First-principles data

B3LYP-D4/C-PCM gives the first transition state in the aqueous cleavage of the Si-Sb bond of Si(OH)3-SbH2 (a cluster model of antimony-doped silicon) by OH⁻ (3 further explicit waters, etchant at 1 mol/L, associative path; at this point: Si-O forms) a Si-Sb distance (bond to the leaving group) of 2.591 Å, a magnitude of the imaginary frequency of 143 cm-1, a Si-O distance (forming bond) of 2.455 Å and an angle between the forming bond and the bond to the leaving group of 77 degrees. B3LYP-D4/C-PCM gives the first intermediate in the aqueous oxidation of the Si-Sb bond of SiH2(OH)-SbH2 (a cluster model of antimony-doped silicon) by H2O2 with F⁻ (3 further explicit waters, etchant at 1 mol/L, its parts already together, multistep oxidation; at this point: adduct) a Si-Sb distance (bond to the leaving group) of 2.797 Å. B3LYP-D4/C-PCM gives the first intermediate in the aqueous cleavage of the Si-Sb bond of SiH2(OH)-SbH2 (a cluster model of antimony-doped silicon) by water (helped by NH3) (3 further explicit waters, etchant at 1 mol/L, associative path; at this point: adduct) a Si-Sb distance (bond to the leaving group) of 2.638 Å.